vanadyl arsenate in C2, No. 5
functional: r²SCAN
net magnetic moment μ: 0.00 μB/atom

CsLuW2O8 in P-3m1
functional: r²SCAN
modulus of elasticity in shear: 17 GPa
Young's modulus (Y): 41 GPa

romarchite (tin monoxide)
functional: r2SCAN with the gap of HSE06, with independent particles
film extinction coefficient at 248 nm: 1.69
optical constant n of the film at a wavelength of 248 nm: 2.58

monoclinic TaS3 in P21/m
functional: r2SCAN, from the optical spectrum
Drude plasma energy ħω_p: 2.06 eV

tetragonal thallium indium ditelluride, temperature: 600, bands: hse06, carriers: electrons, doping: 19
functional: perturbation theory (r2SCAN)
ion-clamped dielectric constant passed to AMSET: 11.2

BaSeF in C2/m
functional: r²SCAN
volume: 25.1 Å³/atom

C40 tantalum disilicide in P6422, No. 181, (10-12)-oriented surface
functional: r²SCAN
surface formation energy: 2.27 J m⁻²

Al4Hg2BiAg2SbTe6 in Pmm2, No. 25
functional: r²SCAN
net magnetic moment μ: 0.00 μB/atom

Mn2W in P63/mmc, No. 194
functional: r²SCAN
C*: 1
lightness L*: 80
redness (a*): 0.00
b* (yellowness/blueness): 0.0
lowest principal plasma energy: 1.32 eV
principal plasma energy ratio ħω_p,mid/ħω_p,max: 0.97

LiLa3Y3Al3Te2Se12 in P3
functional: r2SCAN+rVV10
ρ: 5.32 g/cm3
E_hull (compound itself excluded from the hull): 47 meV/atom
atomisation energy per atom: 4.91 eV/atom

GaTeI in P3m1, No. 156
functional: HSE06+D3
theoretical direct gap E_g^dir: 1.83 eV
ρ: 5.38 g/cm3
E_hull (compound itself excluded from the hull): 19 meV/atom
expt.: GaTeI (phase not stated): density 4.75 g/cm³

Be4ZnSe5 in I-4m2, No. 119
functional: r²SCAN
bulk modulus K: 77 GPa

zinc-blende magnesium telluride
functional: DD-r2SCANH with spin-orbit coupling
difference between the lowest direct and fundamental band gaps (E_dir − E_g) in DD-r2SCANH: 0.00 eV

MgBaLiNaP2 in Pmc21, No. 26
functional: r²SCAN
volume: 22.8 Å³/atom

Hf4FeS8 in F-43m, No. 216, wavelength: 555, thickness: 200
functional: r2SCAN+rVV10
lowest principal plasma energy: 1.59 eV
principal plasma energy ratio ħω_p,mid/ħω_p,max: 1
555 nm reflectivity: 24 %
Q_LSP (−ε′/ε″) at 555 nm: 0.00
lightness L*: 57
redness (a*): 2

V6Cd3HgAg2Sr4O24 in C2/c, No. 15, (110)-oriented surface
functional: r²SCAN
remark: perhaps lowered by a distortion
surface formation energy: 0.89 J m⁻²

BiSrBaI in R3m, No. 160
functional: HSE
theoretical VBM–CBM gap: 1.45 eV

Al3IrTa2 in P63/mmc, No. 194
functional: GGA-PBEsol
E_form: -0.56 eV/atom

MoTa in Pm-3m, No. 221, start: PBEsol
functional: G0W0@PBEsol
τ_e at 2 eV (G₀W₀, PBEsol starting point): 16.7 fs
electron inelastic mean free path at 2 eV (G0W0 on top of PBEsol): 9.8 nm
PBEsol+G0W0 quasiparticle lifetime of holes 2 eV below the Fermi level: 4.4 fs
hole inelastic mean free path at 2 eV (G0W0 on top of PBEsol): 1.5 nm
electron inelastic mean free path at 5 eV (G0W0 on top of PBEsol): 1.4 nm

ZnAlAsTe in R3m, temperature: 300
functional: r2SCAN+rVV10
lattice thermal conductivity along the c axis at 300 K (BTE, r2SCAN): 19.44 W/m-K

L10 GaMn
functional: r²SCAN
modulus of elasticity in shear: 67 GPa
Young's modulus (Y): 165 GPa

AgK3CO3 in P63/mmc, No. 194
functional: r²SCAN
remark: the magnetic order is undecided
site magnetic moment (max.): 0.02 μB
magnetic polarization J: 0.03 T
spin polarization ratio at the Fermi energy (absolute value): 72 %

Zn2SiS2 in Imm2, No. 44, temperature: 300
functional: r²SCAN
lattice contribution to the thermal conductivity at 300 K, maximized over direction (Boltzmann equation, r2SCAN functional): 13.76 W/m-K
average lattice thermal conductivity κ_L at 300 K without isotope scattering (Boltzmann transport equation, r2SCAN): 13.00 W/m-K
τ_4ph⁻¹/τ_tot⁻¹ for heat-carrying modes (r2SCAN-BTE, T = 300 K): 9.6 %
Λ_50 at 300 K (phonon BTE, r2SCAN): 249.0 nm
BTE-calculated LTC along the a axis at 300 K using r2SCAN: 13.76 W/m-K
κ_L along b at 300 K (r2SCAN, phonon BTE): 11.01 W/m-K

Sn4GeSbI in F222, No. 22, (012)-oriented surface
functional: r²SCAN
surface formation energy: 0.27 J m⁻²